DFT results

Within DD-RSH-CAM, Mn on Ti's site in Pb2ZrTiO6 in R3m (remark: this charge state isn't settled) is found to have a shortest Mn–O separation, defect charge +3 of 1.86 Å, a distance of the Mn atom from the lattice site, charge +3 of 0.21 Å, a shortest Mn–O separation, defect charge 0 of 1.88 Å, a distance of the Mn atom from the lattice site, charge 0 of 0.11 Å, a shortest Mn–O separation, defect charge -1 of 1.92 Å and a distance of the Mn atom from the lattice site, charge -1 of 0.08 Å.